DD-r2SCAN + one-dimensional multiphonon theory with HSE06 coupling predicts that the Ca-B pair (Ca(Ga)–B(Ga)) in GaN (spin state with total moment 2 μB for defect charge +1 and 1 μB for defect charge 0) (remark: the same atoms are lower as another defect; from an extrapolated curve; such values missed their lab check badly, and real capture can be far faster) has a direct NMP hole capture cross section, 300 K, charge state 0 of 2.5e-14 cm².